DFT results

| compound | space group | system | theory | remark | result |
|---|---|---|---|---|---|
| GaAlP2 | I-42d | Ga vacancy | r2SCAN with HSE06 band edges | further charges may be stable | (+3/+1) charge transition level above the VBM 0.56 eV; (+3/+1) charge transition level below the CBM 1.72 eV; (+1/-1) charge transition level above the VBM 1.03 eV; (+1/-1) charge transition level below the CBM 1.25 eV; (-2/-3) charge transition level above the VBM 1.70 eV; (-2/-3) charge transition level below the CBM 0.59 eV |
| α-quartz silicon dioxide | - | O_{i}-O_{i} pair | DFT-r2SCAN | O_i–O_i(-3) is lower with its parts further apart; O_i–O_i(-3) may not be converged | (-2/-3) charge transition level above the VBM 5.99 eV |
| SnMg2SiP4 | I-4, No. 82 | V_{P} defect | r2SCAN with HSE06 band edges | - | acceptor ionization energy (0/-1) 1.60 eV; (0/-1) charge transition level below the CBM 0.74 eV |
| Y2ZnSe4 | Fd-3m | Zr on Y's site | DFT-HSE06 | - | (+1/0) charge transition level above the VBM 1.04 eV; donor ionization energy (+1/0) 0.01 eV |
| Bi3SbS6 | P21/m, No. 11 | V_{S} defect, site 2e at 0.75 0.25 0.2 | DD-RSH-CAM | further charges may be stable | (+2/0) charge transition level above the VBM 1.12 eV; (+2/0) charge transition level below the CBM 0.35 eV |
| beta-sodium tetrahydroborate | P42/nmc, No. 137 | Ca_{Na} defect | r2SCAN with HSE06 band edges | - | (+1/0) charge transition level above the VBM 6.44 eV; donor ionization energy (+1/0) 1.18 eV; acceptor ionization energy (0/-1) 7.18 eV; (0/-1) charge transition level below the CBM 0.44 eV |
| AgScS2 (silver scandium sulfide) | P-3m1, No. 164 | Ag_{i} defect | DFT-HSE06 | - | (+1/0) charge transition level above the VBM 1.92 eV; donor ionization energy (+1/0) 0.01 eV |
| HfBa2Se2S2 | I4/mmm, No. 139 | F_{Se} defect | DFT-HSE06 | - | (+1/0) charge transition level above the VBM 1.41 eV; donor ionization energy (+1/0) 0.00 eV |
| orthorhombic AIS | - | Mg_{In} defect | r2SCAN with HSE06 band edges | - | acceptor ionization energy (0/-1) 0.11 eV; (0/-1) charge transition level below the CBM 1.49 eV |
| hafnium zirconate (HfZrO4) | Pc, No. 7 | Sr_{Hf}-Ti_{Hf} pair, an ordered alloy | DFT-r2SCAN | the host may rearrange around Sr_Hf–Ti_Hf(0) | (0/-2) charge transition level above the VBM 0.55 eV |
| BeAg2SiSe4 | I-4, No. 82 | V_{Se} defect | DFT-HSE06 | - | (+2/0) charge transition level above the VBM 0.69 eV; (+2/0) charge transition level below the CBM 1.75 eV; acceptor ionization energy (0/-1) 2.17 eV; (0/-1) charge transition level below the CBM 0.27 eV; (-1/-2) charge transition level above the VBM 2.33 eV; (-1/-2) charge transition level below the CBM 0.11 eV |
| GaAl4Sb5 (gallium aluminum antimonide) | Imm2, No. 44 | H_{i} defect | r2SCAN+rVV10 with HSE06 band edges | - | (+1/-1) charge transition level above the VBM 0.55 eV; (+1/-1) charge transition level below the CBM 1.05 eV |